Simulation summary

DFT (r2SCAN) gives α-iron (-3% (001) biaxial strain) a DOS within ~0.2 eV of E_F of 0.702 states/eV per atom, an average Fermi velocity of 4.446 10⁵ m/s, a spin polarisation in the vicinity of the Fermi level of -63.67 % and a largest local magnetic moment (spin contribution) of 2.633 μB. In the lab, unstrained Fe (Im-3m) shows an ordered moment of 2.2 μB (for Fe, polarized neutron diffraction).

DFT (LDA) gives hexagonal Ge₃Hf₃N₈ [P-6] a theoretical direct band gap of 1.345 eV.

DFT (r2SCAN) predicts that BaCaTa2O6 [P4/mmm] (at 10 GPa) has a lattice constant a of 3.988 angstrom, a lattice constant c of 7.962 angstrom, a D_calc of 8.332 g/cc, a mean nearest-neighbor separation of 2.143 angstrom and a mean distance between the tantalum site and the 6 closest atoms of 1.993 angstrom.

DFT (PBE) gives tetragonal ordered NaTa₀.₅Nb₀.₅O₃ [P4/m] an elastic stiffness c33 of 437.1 GPa, an elastic stiffness c44 of 83.73 GPa, a Poisson's ratio ν_H in the Hill approximation of 0.188, a longitudinal wave velocity of the polycrystalline aggregate of 7.028 km s⁻¹, a polycrystalline transverse sound velocity of 4.358 km s⁻¹ and a Debye temperature derived from elastic moduli of 620.7 K.

DFT (PBEsol) predicts that orthorhombic Mg₂TaSb₃O₁₂ [Cmm2] has a volume per atom of 11.4 Å^3/atom.

PET-MAD-S 1.6 (machine-learned potential) gives a sheet of TaMoSe4 (+1.5% uniaxial strain in its plane, at right angles to a shortest lattice vector) a lowest optical-branch frequency at the BZ center (negative for an imaginary mode) of 90.70 cm-1.

WC predicts that tetragonal cesium silver antimony iodide [P4/mmm] (+1.2% (100) biaxial strain) has a theoretical band gap E_g of 0.00 eV.

rVV10 gives tetragonal Ca₂TiSnO₆ [P4mm] an electron effective mass of 0.44 m_0.